Q: What does MACE-MPA-0 (machine-learned potential) give for ordered Cs₀.₂₅Li₀.₇₅Ta₀.₂₅Nb₀.₇₅S₃ (R3̄, #148) (remark: doubtful: the cell and its end members may not have kept one structure)?
A: The ΔE_mix vs. Im3̄ CsLi₃Ta₄S₁₂ and Im3̄ CsLi₃Nb₄S₁₂ is 1.328 meV atom⁻¹.

Q: What does DFT-r2SCAN give for a Cs₂TcF₆(112̄0) slab (P3̄m1, #164) (9.3 Å film)?
A: The surface energy γ is 0.32 J/m².

Task: estimate the DFT (LDA) result for FeMnCo₂Ni₈ (P3̄1m, #162).
Answer: density of states within about 0.4 eV of the Fermi energy 1.378 states/eV per atom, spin polarization near EF -30.67 % and largest local magnetic moment (spin contribution) 2.636 Bohr magnetons

Q: What does PET-OMat-S (machine-learned potential) give for a neutral vacancy on the Ni sublattice (site 2 of 3) in Mn₂Ni₅Ge (Pbam, #55) (32-atom cell, from the pure elements)?
A: The formation enthalpy is 1.42 eV.

Task: estimate the DFT-PBEsol result for a neutral vacancy on the In sublattice (next to 1 Ga, 1 S and 4 Te) in ordered In₀.₇₅Ga₀.₂₅Te₀.₂₅S₀.₇₅ (Pm, #6) (32-atom cell, from the pure elements).
Answer: formation enthalpy 2.21 eV

Q: What does DFT-PBEsol give for a neutral vacancy on the Cd sublattice (site 4 of 6) in Cd₆HgS₆Se (R3m, #160) (42-atom cell)?
A: The calculated occupied-unoccupied gap is 0.000 eV.

Task: estimate the TM result for a slab model of the (001) surface of CaPtH₄ (about 10 Å thick (on the ordered crystal's own axes)).
Answer: E_vac − E_CBM 4.45 eV

Q: What does DFT-PBEsol give for O substituting for C in Mo3Al2C (P4132) (1 in 4)?
A: The density of states within about 0.4 eV of the Fermi energy is 0.682 states/eV per atom.

Q: What does DFT-PBEsol give for TiSn₂ (Fddd, #70)?
A: The volume is 21.6 Å³/atom.

Task: estimate the SCAN result for a P substitutional on C (site 2 of 4) in ordered Si₁.₅Sn₀.₅C (P3m1, #156) (1 in 12) (remark: doubtful: it includes the strain energy of another functional's geometry).
Answer: substitution energy -1.25 eV

Q: What does evGW@r²SCAN give for a Sn substitutional on Ge in GeSi₁₁ (R3, #146) (1 in 4)?
A: The calculated maximum gap around the Fermi energy is 0.963 eV and the calculated occupied-unoccupied gap is 0.963 eV.

Q: What does DFT-r2SCAN give for a Ru substitutional on S (site 8 of 8) in AsS₂ (P2₁, #4) (1 in 16) (remark: doubtful: the moment doesn't fit the electron count, so bands are partly filled on this k-mesh)?
A: The calculated maximum gap around the Fermi energy is 0.411 eV and the calculated occupied-unoccupied gap is 0.000 eV.

Q: What does DFT-HSE06 give for SrMnPdAs₂ (I4̄m2, #119)?
A: The density of states within about 0.2 eV of the Fermi energy is 0.319 states/eV per atom, the spin polarization near EF is -10.77 % and the largest local magnetic moment (spin contribution) is 4.135 Bohr magnetons.

Task: estimate the DFT-PBEsol result for a NdRuAsO(1 0 0) slab (P4/nmm, #129) (4.0 Å film).
Answer: workfunction 4.24 eV

Task: estimate the DFT-r2SCAN result for a K₂MnCl₄Br₂(1 0 1) slab (I4/mmm, #139) (5.7 Å film).
Answer: E_vac − E_VBM 6.72 eV

Q: What does DFT-HSE06 give for a free-standing 2D crystal of TiMn₂S₆ (C2/m, #12) (2 layers)?
A: The largest local magnetic moment (spin contribution) is 3.358 Bohr magnetons.

Task: estimate the DFT-PBEsol result for a CsFeGaF₆(112̄0) slab (P312, #149) (8.1 Å film).
Answer: E_vac − E_CBM 3.89 eV

Q: What does MACE-MPA-0 (machine-learned potential) give for a Rh₅AgIn₄(1 0 1) slab (P4/mmm, #123) (6.2 Å film)?
A: The surface energy γ is 1.64 J/m².

Task: estimate the optB88-vdW result for a neutral Ba vacancy (site 2 of 2) in Ba3Sc2BiO9 (P-3m1) (30-atom cell).
Answer: density of states within about 0.4 eV of the Fermi energy 0.774 states/eV per atom

Q: What does DFT-HSE06 give for a Zr substitutional on Ti in Ti₂O₃ (Immm, #71) (12.5% Zr) (remark: doubtful: the run may have ended in a false, metastable or unconverged electronic or spin state)?
A: The density of states within about 0.4 eV of the Fermi energy is 0.206 states/eV per atom.

Task: estimate the DFT-PBEsol result for HfTiRh6In4 (Amm2).
Answer: reflectance R at λ = 589 nm 49.89 %, 589 nm refractive index 3.883, optical extinction coefficient at a wavelength of 589 nm 2.675, 193 nm refractive index 1.727 and optical extinction coefficient at a wavelength of 193 nm 2.216

Task: estimate the PET-OMat-S (machine-learned potential) result for TaPd₅Al₄ (P4/mmm, #123) (remark: without LO-TO splitting).
Answer: maximum zone-center phonon frequency (no LO-TO splitting) 293 1/cm

Q: What does optB86b-vdW give for a Bi substitutional on Sn (site 2 of 2) in CaSn₄Se₅ (Immm, #71) (1 in 12) (remark: doubtful: the k-points may have missed a band edge, or a crossing of bands)?
A: The calculated maximum gap around the Fermi energy is 0.204 eV.

Q: What does DFT-r2SCAN give for Ti₂IrRhCo₂Al₂ (P4̄m2, #115)?
A: The cell parameter a is 4.230 Å and the c-axis length is 5.980 Å.

Task: estimate the DFT-r2SCAN result for a Nb substitutional on Ta (site 4 of 5) in Ta₇Mo (Pmmm, #47) (1 in 28).
Answer: substitution energy 0.03 eV

Task: estimate the DFT-r2SCAN result for La3Pt9AlB2 (P-3m1).
Answer: density of states within about 0.4 eV of the Fermi energy 0.311 states/eV per atom

Q: What does r²SCAN+rVV10 give for a L12 Pt₃Al(3 1 1) slab (4.7 Å film)?
A: The workfunction is 5.26 eV.

Task: estimate the DFT-r2SCAN result for PdAu (R3̄m, #166).
Answer: density of states within about 0.4 eV of the Fermi energy 0.704 states/eV per atom

Q: What does DFT-r2SCAN give for a NiB(0 0 1) slab (Pnma, #62) (11.8 Å film)?
A: The density of states within about 0.2 eV of the Fermi energy is 0.382 states/eV per atom.

Task: estimate the WC result for Ti3Ge2 (P4/mbm) (remark: doubtful: it includes the strain energy of another functional's geometry).
Answer: formation energy -0.71 eV atom⁻¹

Q: What does DFT-HSE06 give for a Si substitutional on Ge (5-fold site) in Fe₂Ge₃ (P4̄c2, #116) (1 in 24)?
A: The calculated maximum gap around the Fermi energy is 0.645 eV and the calculated occupied-unoccupied gap is 0.645 eV.

Task: estimate the DFT-PBEsol result for Cu substituting for Pd in Nb2MnPd (P4/mmm) (1 in 8).
Answer: density of states within about 0.4 eV of the Fermi energy 0.857 states/eV per atom